Task: estimate the GGA-PBEsol result for neutral antisite Sn on the Ag sublattice in Ag3Sn (space group P63/mmc, No. 194) (Sn-rich environment, 24 atoms per supercell).
Answer: E_form 0.5 eV

Q: What does r2SCAN+D4 give for a neutral Zn vacancy (site 4 of 4) in Zn4S3Te (space group R3m) (32-atom cell, from the pure elements) (remark: doubtful)?
A: The E_form is 3.3 eV.

Task: estimate the r2SCAN meta-GGA result for a neutral Cu interstitial defect in HgZn7S4Te4 (space group P3m1, No. 156) (48-atom supercell, elemental reference states).
Answer: E_form 1.2 eV

Q: What does optPBE-vdW give for neutral antisite As on the Sb sublattice (site 5 of 6) in Ga2Al2AsSb3 (space group Cm, No. 8) (48-atom supercell, elemental reference states) (remark: doubtful: it includes the strain energy of another functional's geometry)?
A: The E_form is -0.5 eV.

Q: What does SG4 give for a neutral Mg-site vacancy in RbMgAuTe2 (space group C2/m, No. 12) (30-atom supercell, elemental reference states) (remark: doubtful: it includes the strain energy of another functional's geometry)?
A: The E_form is 2.5 eV.

Q: What does optB88-vdW give for a neutral B interstitial defect in SnBiSe (space group P3m1, No. 156) (24-atom supercell, elemental reference states) (remark: doubtful: it includes the strain energy of another functional's geometry)?
A: The E_form is 2.8 eV.

Task: estimate the r2SCAN meta-GGA result for a neutral S-on-Se antisite (site 2 of 4) in Mg3Cd3S2Se4 (space group Cm) (36-atom cell, from the pure elements).
Answer: E_form -0.3 eV

Task: estimate the r2SCAN meta-GGA result for a neutral H interstitial defect in TaWS3Se (space group Pm, No. 6) (24-atom supercell, elemental reference states) (remark: doubtful: it includes the strain energy of another functional's geometry).
Answer: E_form -0.2 eV

Q: What does r2SCAN meta-GGA give for neutral antisite Pt on the Nb sublattice in Nb6PtAl (space group Pm-3, No. 200) (32-atom supercell, elemental reference states)?
A: The E_form is -1.0 eV.

Task: estimate the r2SCAN-L result for a neutral N interstitial defect in MgRuAs (space group Pnma, No. 62) (24-atom supercell, elemental reference states) (remark: doubtful: it includes the strain energy of another functional's geometry).
Answer: E_form 1.1 eV

Task: estimate the HSE06 hybrid DFT result for a neutral O vacancy (site 1 of 3) in MgSO4 (space group Pmn21) (24-atom cell, from the pure elements).
Answer: E_form 2.8 eV

Q: What does MACE-MPA-0 (machine-learned potential) give for a neutral O interstitial in Sc4Ru3Si (space group P4/mmm) (32-atom cell, from the pure elements)?
A: The E_form is -2.8 eV.

Task: estimate the HSE06 hybrid DFT result for a neutral Y-site vacancy (next to 2 Sn, 6 Y and 6 Zn) in Y6Zn5Sn (space group Immm, No. 71) (24-atom supercell, elemental reference states) (remark: doubtful: it includes the strain energy of another functional's geometry).
Answer: E_form 1.8 eV

Task: estimate the AM05 result for a neutral Ti-site vacancy (next to 6 C) in Ti4C3O (space group R-3m, No. 166) (32-atom supercell, elemental reference states) (remark: doubtful: it includes the strain energy of another functional's geometry).
Answer: E_form 7.5 eV

Q: What does DFT-LDA give for a neutral W-site vacancy (site 3 of 3) in Ta3W2Mo (space group Cmmm, No. 65) (36-atom supercell, elemental reference states) (remark: doubtful: it includes the strain energy of another functional's geometry)?
A: The E_form is 3.9 eV.

Task: estimate the SevenNet-0 (machine-learned potential) result for neutral antisite Al on the Co sublattice (site 3 of 3) in FeCo5Al6 (space group Cmmm, No. 65) (36-atom supercell, elemental reference states).
Answer: E_form 1.2 eV

Q: What does BLYP give for a neutral Sb-site vacancy (8-fold site) in La4Sb3O4 (space group C2, No. 5) (33-atom supercell, elemental reference states) (remark: doubtful: it includes the strain energy of another functional's geometry)?
A: The E_form is -0.6 eV.

Task: estimate the GGA-PBEsol result for a neutral Nb-site vacancy in AlNbO4 (space group C2/c, No. 15) (24-atom supercell, elemental reference states).
Answer: E_form 16.1 eV

Task: estimate the GGA-PBEsol result for a neutral Pt-site vacancy in Sc3Pt2Au (space group P4/mmm, No. 123) (24-atom supercell, elemental reference states).
Answer: E_form 2.6 eV

Task: estimate the HSE06 hybrid DFT result for a neutral O vacancy (site 1 of 5) in Ba2NiTe4O10Cl2 (space group P-1) (38-atom cell, from the pure elements).
Answer: E_form 2.7 eV

Task: estimate the DFT-LDA result for a neutral Pt vacancy (site 2 of 2) in Pt4PdS8 (space group R-3m) (26-atom cell, from the pure elements) (remark: doubtful: it includes the strain energy of another functional's geometry).
Answer: E_form 1.6 eV

Task: estimate the HSE06 hybrid DFT result for neutral interstitial Sn in La8Sn5P (space group I-4, No. 82) (28-atom supercell, elemental reference states) (remark: doubtful: it includes the strain energy of another functional's geometry).
Answer: E_form 1.0 eV

Q: What does r2SCAN+SOC give for a neutral H interstitial in Ag5Cu6Al (space group Cm) (36-atom cell, from the pure elements) (remark: doubtful: it includes the strain energy of another functional's geometry)?
A: The E_form is 0.4 eV.

Task: estimate the MACE-MPA-0 (machine-learned potential) result for a neutral Ge-site vacancy (site 5 of 7) in Ge13C (space group I-4m2, No. 119) (C-rich environment, 28 atoms per supercell).
Answer: E_form 1.9 eV

Q: What does MACE-MPA-0 (machine-learned potential) give for a neutral Pd-site vacancy in IrPdSi (space group F-43m, No. 216) (48-atom supercell, elemental reference states)?
A: The E_form is 1.8 eV.

Task: estimate the DFT-LDA result for a neutral In-site vacancy in InGa2AlAs4 (space group C2/m, No. 12) (32-atom supercell, elemental reference states) (remark: doubtful: it includes the strain energy of another functional's geometry).
Answer: E_form 1.2 eV

Q: What does r2SCAN meta-GGA give for a neutral Mg-on-In antisite (next to 1 Al, 4 In and 7 Mg) in Mg5In6Al (space group Immm) (36-atom cell, from the pure elements)?
A: The E_form is 0.0 eV.

Task: estimate the r2SCAN+rVV10 result for a neutral Cu-site vacancy (6-fold site) in Mn3Cu3Se8 (space group R-3m, No. 166) (28-atom supercell, elemental reference states) (remark: doubtful: it includes the strain energy of another functional's geometry).
Answer: E_form 1.4 eV

Q: What does PET-OMat-S (machine-learned potential) give for a neutral Ag vacancy (site 5 of 6) in Ag9In4 (space group P-43m) (52-atom cell, Ag-rich)?
A: The E_form is 0.4 eV.

Q: What does MACE-MPA-0 (machine-learned potential) give for a neutral Li interstitial defect in Na2CaZn2O4 (space group C2/m, No. 12) (27-atom supercell, elemental reference states)?
A: The E_form is -0.5 eV.

Q: What does PET-MAD-S 1.6 (machine-learned potential) give for a neutral Ge-site vacancy in A15 Mo3Ge (space group Pm-3n, No. 223) (Ge-rich environment, 32 atoms per supercell)?
A: The E_form is 3.3 eV.

Task: estimate the HSE06 hybrid DFT result for a neutral Ru-site vacancy in Nb2MoRu (space group P4/mmm, No. 123) (32-atom supercell, elemental reference states) (remark: doubtful: it includes the strain energy of another functional's geometry).
Answer: E_form 3.4 eV